First-principles data

rutile-type palladium(II) fluoride by LAK (remark: doubtful: a missing or small moment may come from starting with too little spin, or none) -> electronic density of states near the Fermi level (within about 0.2 eV) 0.845 states/eV per atom
Mn (Fm-3m), at 10 GPa by WC -> electronic density of states near the Fermi level (within about 0.2 eV) 1.388 states/eV per atom, average Fermi velocity 4.237 10⁵ m/s, H − H(P63/mmc) 21.16 meV/atom
intermetallic CaAu4Sn (F-43m, #216) by GGA-PBEsol -> electronic density of states near the Fermi level (within about 0.2 eV) 0.253 states/eV per atom
Hf2W2N3 (Imm2) by GGA-PBEsol -> electronic density of states near the Fermi level (within about 0.2 eV) 0.481 states/eV per atom
intermetallic Mg4RhAu (Cmmm, #65) by HSE06 hybrid DFT -> electronic density of states near the Fermi level (within about 0.2 eV) 0.319 states/eV per atom
intermetallic Ni3Co4Ga (P4/mmm, #123) by r²SCAN+SOC -> electronic density of states near the Fermi level (within about 0.2 eV) 0.819 states/eV per atom, max. atomic spin moment ms 1.843 μB, max. abs. orbital moment on a single atom 0.076 μB
Ti2NbN3 (titanium niobium nitride) (Immm, #71), (010) biaxial strain, ε = -2% by GGA-PBEsol -> electronic density of states near the Fermi level (within about 0.2 eV) 0.411 states/eV per atom, elastic strain energy 20.42 meV/atom, average in-plane normal stress (+ tensile, − compressive) -17.46 GPa
intermetallic V3NbFe2 (P4/mmm, #123) by r²SCAN+rVV10 (remark: doubtful) -> electronic density of states near the Fermi level (within about 0.2 eV) 0.791 states/eV per atom, electron spin polarization in an energy window around EF 22.02 %, max. atomic spin moment ms 2.491 μB
intermetallic SrRu2Pb2 (I4/mmm, #139), lattice fixed to that of SrRu2Ge2 by r2SCAN meta-GGA -> electronic density of states near the Fermi level (within about 0.2 eV) 0.515 states/eV per atom
LaAgSbF (P4/nmm), -3% uniaxial strain along [001], other dimensions held by AM05 -> electronic density of states near the Fermi level (within about 0.2 eV) 0.034 states/eV per atom
intermetallic MoNi7 (P-6m2, #187) by MS-B86bl -> electronic density of states near the Fermi level (within about 0.2 eV) 1.135 states/eV per atom
intermetallic MnFe3Co2Ni2 (Amm2, #38), at 15 GPa by optPBE-vdW -> electronic density of states near the Fermi level (within about 0.2 eV) 1.150 states/eV per atom, electron spin polarization in an energy window around EF 20.99 %, max. atomic spin moment ms 2.109 μB
In3GaTe4 (Pmmm), -2.4% uniaxial strain along [010] by PBEsol+D3(BJ) -> electronic density of states near the Fermi level (within about 0.2 eV) 0.439 states/eV per atom
YPt2Sb (yttrium platinum antimonide) (P6_3/mmc, #194) by r2SCAN meta-GGA -> electronic density of states near the Fermi level (within about 0.2 eV) 0.653 states/eV per atom
Nb5S2 (niobium sulfide) (I4/mmm, #139) by r²SCAN+D3(BJ) (remark: doubtful) -> electronic density of states near the Fermi level (within about 0.2 eV) 0.628 states/eV per atom
RuPd3 (Pm-3m), on the lattice of FePd3 by r2SCAN meta-GGA -> electronic density of states near the Fermi level (within about 0.2 eV) 1.448 states/eV per atom
intermetallic Pt2NiAuAl6 (P3m1, #156) by optB88-vdW -> electronic density of states near the Fermi level (within about 0.2 eV) 0.194 states/eV per atom
MnFeSe2 (P-4m2), -1.5% uniaxial strain along [001] by HSE06+D3(BJ) -> electronic density of states near the Fermi level (within about 0.2 eV) 0.238 states/eV per atom, electron spin polarization in an energy window around EF 83.63 %, max. atomic spin moment ms 3.972 μB
HgSnZn2Te4 (C2/m) by r2SCAN meta-GGA -> electronic density of states near the Fermi level (within about 0.2 eV) 0.202 states/eV per atom
tungsten carbide (WC) (P2_13, #198) by r2SCAN meta-GGA -> electronic density of states near the Fermi level (within about 0.2 eV) 0.446 states/eV per atom, E − E(P4/nmm) 526.8 meV/atom
Pb2NbSnO6 (lead niobium tin oxide) (P4/mmm, #123) by DFT-LDA (remark: doubtful) -> electronic density of states near the Fermi level (within about 0.2 eV) 0.398 states/eV per atom
CrFeH (chromium iron hydride) (Pmma, #51), under biaxial strain of +1.5% in the (100) plane, other dimensions fixed by optB88-vdW -> electronic density of states near the Fermi level (within about 0.2 eV) 0.844 states/eV per atom, elastic strain energy 7.135 meV/atom, average in-plane normal stress (+ tensile, − compressive) 8.937 GPa
intermetallic HfTiCoIn (P4mm, #99) by GGA-PBEsol -> electronic density of states near the Fermi level (within about 0.2 eV) 1.247 states/eV per atom, average Fermi velocity 1.915 10⁵ m/s, electron spin polarization in an energy window around EF -7.92 %, max. atomic spin moment ms 0.379 μB
Pt4SiGe3 (Pm), -2% biaxial strain in the (100) plane by r2SCAN meta-GGA -> electronic density of states near the Fermi level (within about 0.2 eV) 0.234 states/eV per atom, elastic strain energy 9.602 meV/atom, average in-plane normal stress (+ tensile, − compressive) -4.682 GPa
TiCrP (titanium chromium phosphide) (P-62m, #189), (0001) biaxial strain, ε = +0.8% by r2SCAN meta-GGA -> electronic density of states near the Fermi level (within about 0.2 eV) 0.504 states/eV per atom, elastic strain energy 2.121 meV/atom, average in-plane normal stress (+ tensile, − compressive) 3.415 GPa
manganese ditelluride (MnTe2) (Cmce, #64) by TPSS -> electronic density of states near the Fermi level (within about 0.2 eV) 0.448 states/eV per atom, electron spin polarization in an energy window around EF 61.02 %, max. atomic spin moment ms 3.343 μB [experimental value: MnTe2 (pyrite, Pa-3): ordered moment 5 μB (for Mn)]
Zr2O (P42/mnm) by r2SCAN meta-GGA -> electronic density of states near the Fermi level (within about 0.2 eV) 0.460 states/eV per atom
intermetallic Mn5Ni (P-62m, #189) by OFR2 -> electronic density of states near the Fermi level (within about 0.2 eV) 1.281 states/eV per atom
LaTiNi2Ge2 (lanthanum titanium nickel germanide) (P-3m1, #164), (0001) biaxial strain, ε = +3% by r2SCAN meta-GGA -> electronic density of states near the Fermi level (within about 0.2 eV) 0.658 states/eV per atom, elastic strain energy 25.39 meV/atom, average in-plane normal stress (+ tensile, − compressive) 7.511 GPa
intermetallic TaCo (P4/nmm, #129), lattice fixed to that of TaRh by PBEsol+SOC -> electronic density of states near the Fermi level (within about 0.2 eV) 1.464 states/eV per atom, max. atomic spin moment ms 1.037 μB, max. abs. orbital moment on a single atom 0.107 μB
Ag3Au3O4 (silver gold oxide) (R-3m, #166), +3.6% uniaxial strain parallel to [0001] by r2SCAN meta-GGA -> electronic density of states near the Fermi level (within about 0.2 eV) 0.712 states/eV per atom, elastic strain energy 2.941 meV/atom, uniaxial normal stress (compression negative) 1.731 GPa
Y3CoTe (P21/m), +3% shear strain between [010] and [100] by vdW-DF-C09 -> electronic density of states near the Fermi level (within about 0.2 eV) 0.755 states/eV per atom